First-principles data

r²SCAN run on WSi3O8 (Cmmm) finished: near-Fermi-level density of states (DOS, window half-width ≈ 0.4 eV) = 0.260 states/eV per atom
rSCAN run on HfNbN2 (C2/m) finished: near-Fermi-level density of states (DOS, window half-width ≈ 0.4 eV) = 0.318 states/eV per atom
DFT-LDA run on LiMoPO5 (Pnma), (100) biaxial strain, ε = +0.5% finished: near-Fermi-level density of states (DOS, window half-width ≈ 0.4 eV) = 0.275 states/eV per atom, spin polarization near EF = 11.00 %, largest local magnetic moment (spin contribution) = 0.742 μ_B, strain energy = 0.588 meV atom⁻¹, mean biaxial stress (tension positive) = 1.480 GPa
r²SCAN run on ordered Ga1.5Al1.5N2As (Pmm2), uniaxial strain ε = +2% along [010] finished: near-Fermi-level density of states (DOS, window half-width ≈ 0.4 eV) = 0.085 states/eV per atom, strain energy = 2.836 meV atom⁻¹, stress along the uniaxial loading direction (positive for tension) = 3.359 GPa
GGA-PBEsol run on Nb3VO8 (C222) finished: near-Fermi-level density of states (DOS, window half-width ≈ 0.4 eV) = 0.308 states/eV per atom, spin polarization near EF = -12.50 %, largest local magnetic moment (spin contribution) = 0.753 μ_B
r2SCAN+rVV10 run on ZrMoO4 (P2_1), uniaxial strain ε = +3% along [001] finished: near-Fermi-level density of states (DOS, window half-width ≈ 0.4 eV) = 0.337 states/eV per atom
GGA-PBEsol run on ZrTaNbN3 (C2/c), +1% uniaxial strain along [001], other dimensions held finished: near-Fermi-level density of states (DOS, window half-width ≈ 0.4 eV) = 0.352 states/eV per atom
WC run on LiCo6B4 (P-6m2), lattice fixed to that of LiCo6P4 (remark: doubtful: a control may not isolate what it is meant to, or may not be quite as described) finished: near-Fermi-level density of states (DOS, window half-width ≈ 0.4 eV) = 1.077 states/eV per atom
GGA-PBEsol run on FePt3 (P4/mmm), 3 GPa finished: near-Fermi-level density of states (DOS, window half-width ≈ 0.4 eV) = 0.892 states/eV per atom, largest local magnetic moment (spin contribution) = 3.289 μ_B [lab value: FePt3 (Cu3Au type, Pm-3m) at ambient pressure: ordered moment = 3.3 μB (for Fe, 0 K, saturation moment)]
WC run on NbWMo2S8 (Pmm2), uniaxial strain ε = +2.4% along [100] finished: near-Fermi-level density of states (DOS, window half-width ≈ 0.4 eV) = 0.289 states/eV per atom
AM05 run on ordered NiIn1.5Al0.5 (Cmmm), lattice fixed to that of Pt2In3Al finished: near-Fermi-level density of states (DOS, window half-width ≈ 0.4 eV) = 0.530 states/eV per atom
GGA-PBE run on VMn3O8 (Pmmm), (010) biaxial strain, ε = +0.5% finished: near-Fermi-level density of states (DOS, window half-width ≈ 0.4 eV) = 0.255 states/eV per atom, spin polarization near EF = 27.94 %, largest local magnetic moment (spin contribution) = 2.424 μ_B, strain energy = 0.743 meV atom⁻¹, mean biaxial stress (tension positive) = 2.579 GPa
DFT-LDA run on RbVMnO6 (Imma), (100) biaxial strain, ε = +2.25% finished: near-Fermi-level density of states (DOS, window half-width ≈ 0.4 eV) = 0.439 states/eV per atom, spin polarization near EF = 70.88 %, largest local magnetic moment (spin contribution) = 0.797 μ_B, strain energy = 10.88 meV atom⁻¹, mean biaxial stress (tension positive) = 6.137 GPa
r²SCAN run on RuCo3NiSi10 (Cm), 8 GPa (remark: doubtful: the cells may differ in a second way, such as a distortion that only some of them made, so their differences needn't come from the stated change) finished: near-Fermi-level density of states (DOS, window half-width ≈ 0.4 eV) = 0.254 states/eV per atom
WC run on VWB4 (P-6m2) finished: near-Fermi-level density of states (DOS, window half-width ≈ 0.4 eV) = 0.305 states/eV per atom
GGA-PBE run on Nb3TaC3Si (P3m1), lattice fixed to that of Nb3VC3Si finished: near-Fermi-level density of states (DOS, window half-width ≈ 0.4 eV) = 0.423 states/eV per atom
r²SCAN run on Rh5PtB6 (R32) finished: near-Fermi-level density of states (DOS, window half-width ≈ 0.4 eV) = 0.221 states/eV per atom
GGA-PBE run on Sn5Ge7 (P3), sheared by +2.4% between the [0001] and [11-20] axes finished: near-Fermi-level density of states (DOS, window half-width ≈ 0.4 eV) = 0.123 states/eV per atom, strain energy = 1.324 meV atom⁻¹, stress in shear = 0.608 GPa
DFT-LDA run on W4Se5Te3 (P3m1) finished: near-Fermi-level density of states (DOS, window half-width ≈ 0.4 eV) = 0.431 states/eV per atom
r²SCAN run on TaV4WC6 (P-6) finished: near-Fermi-level density of states (DOS, window half-width ≈ 0.4 eV) = 0.829 states/eV per atom
GGA-PBE run on MgAl (Fd-3m) finished: near-Fermi-level density of states (DOS, window half-width ≈ 0.4 eV) = 0.433 states/eV per atom
r²SCAN run on Nb3MoO8 (Cmmm), -3% biaxial strain in (100), no Poisson relaxation finished: near-Fermi-level density of states (DOS, window half-width ≈ 0.4 eV) = 0.257 states/eV per atom, spin polarization near EF = -16.61 %, largest local magnetic moment (spin contribution) = 1.865 μ_B, strain energy = 47.48 meV atom⁻¹, mean biaxial stress (tension positive) = -22.65 GPa
r2SCAN+D4 run on Cu4C2N3F3 (P-62m) (remark: doubtful) finished: near-Fermi-level density of states (DOS, window half-width ≈ 0.4 eV) = 0.502 states/eV per atom
DFT-LDA run on Hf2Ti5IrSi8 (Pm), +3.6% biaxial strain in the (010) plane, other dimensions held finished: near-Fermi-level density of states (DOS, window half-width ≈ 0.4 eV) = 0.542 states/eV per atom